Task: estimate the RPBE on r2SCAN geometries result for vacancy-mediated bismuth diffusion in RuAl (space group Pm$\bar{3}$m) (substitutional on the Al site, paired with V_Al) (remark: not checked against measurements; a structure wasn't relaxed in its final electronic state; the vacancy wasn't relaxed in its final electronic state; in the lowest pair an atom of Ru has filled the Al vacancy and left its own site empty).
Answer: solute-vacancy binding energy (positive if they attract) 0.56 eV

Q: What does optB86b-vdW on r2SCAN geometries give for vacancy-mediated yttrium diffusion in RuSi (space group Pm$\bar{3}$m) (substitutional on the Si site, paired with V_Si) (remark: not checked against measurements)?
A: The solute-vacancy binding energy (positive if they attract) is 0.07 eV.

Task: estimate the optB86b-vdW on r2SCAN geometries result for vacancy-mediated rhodium diffusion in Mo$_2$C (space group Pbcn) (Mo-site substitution plus Mo vacancy, a < c < b cell convention) (remark: not checked against measurements).
Answer: solute-vacancy binding energy (positive if they attract) 0.42 eV

Q: What does PBEsol on r2SCAN geometries give for vacancy-mediated iron diffusion in HfN (space group Fm$\bar{3}$m) (substitutional on the Hf site, paired with V_Hf) (remark: not checked against measurements)?
A: The solute-vacancy binding energy (positive if they attract) is 0.02 eV.

Q: What does optB86b-vdW on r2SCAN geometries give for vacancy-mediated rhenium diffusion in IrSi (space group Pnma) (Ir sublattice, paired with V_Ir, lattice parameters b < a < c) (remark: not checked against measurements)?
A: The solute-vacancy binding energy (positive if they attract) is 0.09 eV.

Q: What does optB86b-vdW on r2SCAN geometries give for vacancy-mediated magnesium diffusion in Ru$_2$Al$_3$ (space group I4/mmm) (substitutional on the Ru site, paired with V_Ru) (remark: not checked against measurements)?
A: The solute-vacancy binding energy (positive if they attract) is 0.35 eV.

Q: What does r2SCAN give for Be migration by the vacancy mechanism in TiSi (space group Pnma) (on Si's site, paired with a vacancy of Si, axes b < c < a) (remark: not checked against measurements)?
A: The solute-vacancy binding energy (positive if they attract) is -0.06 eV.

Q: What does r2SCAN give for vacancy-mediated cobalt diffusion in TiSi$_2$ (space group Cmcm) (Ti-site substitution plus Ti vacancy, a < c < b cell convention) (remark: not checked against measurements)?
A: The solute-vacancy binding energy (positive if they attract) is 0.35 eV.

Task: estimate the optB86b-vdW on r2SCAN geometries result for vacancy-mediated hafnium diffusion in V$_2$AlC (space group P6$_3$/mmc) (substitutional on the Al site, paired with V_Al) (remark: not checked against measurements).
Answer: solute-vacancy binding energy (positive if they attract) 0.02 eV

Q: What does optB86b-vdW on r2SCAN geometries give for vacancy-mediated zirconium diffusion in Mo$_3$Si (space group Pm$\bar{3}$n) (substitutional on the Mo site, paired with V_Mo) (remark: not checked against measurements)?
A: The solute-vacancy binding energy (positive if they attract) is 0.57 eV.

Q: What does optB86b-vdW on r2SCAN geometries give for Sb migration by the vacancy mechanism in Ti2AlN (space group P63/mmc) (on Al's site, paired with a vacancy of Al) (remark: not checked against measurements)?
A: The solute-vacancy binding energy (positive if they attract) is 0.40 eV.

Q: What does r2SCAN give for vacancy-mediated yttrium diffusion in Mo$_3$Al (space group Pm$\bar{3}$n) (substitutional on the Mo site, paired with V_Mo) (remark: not checked against measurements)?
A: The solute-vacancy binding energy (positive if they attract) is 1.75 eV.

Task: estimate the PBEsol on r2SCAN geometries result for vacancy-mediated sodium diffusion in TaN (space group P$\bar{6}$2m) (substitutional on the Ta site, paired with V_Ta) (remark: not checked against measurements; may not be converged with the cell's size).
Answer: solute-vacancy binding energy (positive if they attract) -0.51 eV

Task: estimate the RPBE on r2SCAN geometries result for La migration by the vacancy mechanism in Ni3Si (space group Pm-3m) (on Ni's site, paired with a vacancy of Ni) (remark: not checked against measurements; the host rearranges differently round the pair and the lone vacancy; in the lowest pair an atom of Si has filled the Ni vacancy and left its own site empty).
Answer: solute-vacancy binding energy (positive if they attract) 2.07 eV

Q: What does PBEsol on r2SCAN geometries give for Ga migration by the vacancy mechanism in TaB2 (space group P6/mmm) (on Ta's site, paired with a vacancy of Ta) (remark: not checked against measurements)?
A: The solute-vacancy binding energy (positive if they attract) is 0.19 eV.

Q: What does r2SCAN give for vacancy-mediated antimony diffusion in ZrC (space group Fm$\bar{3}$m) (substitutional on the Zr site, paired with V_Zr) (remark: not checked against measurements)?
A: The solute-vacancy binding energy (positive if they attract) is 2.44 eV.

Q: What does r2SCAN give for vacancy-mediated vanadium diffusion in AuAl$_2$ (space group Fm$\bar{3}$m) (substitutional on the Al site, paired with V_Al) (remark: not checked against measurements)?
A: The solute-vacancy binding energy (positive if they attract) is 0.31 eV.

Q: What does optB86b-vdW on r2SCAN geometries give for vacancy-mediated beryllium diffusion in ScAl (space group Pm$\bar{3}$m) (substitutional on the Al site, paired with V_Al) (remark: not checked against measurements)?
A: The solute-vacancy binding energy (positive if they attract) is -0.04 eV.

Q: What does r2SCAN give for vacancy-mediated silver diffusion in TiTaN$_2$ (space group I4$_1$/amd) (ordered-alloy cell, substitutional defect at N as a complex with a N monovacancy) (remark: not checked against measurements)?
A: The solute-vacancy binding energy (positive if they attract) is 0.24 eV.

Q: What does PBEsol on r2SCAN geometries give for vacancy-mediated calcium diffusion in NbSi$_2$ (space group P6$_2$22) (substitutional on the Si site, paired with V_Si) (remark: not checked against measurements)?
A: The solute-vacancy binding energy (positive if they attract) is 1.46 eV.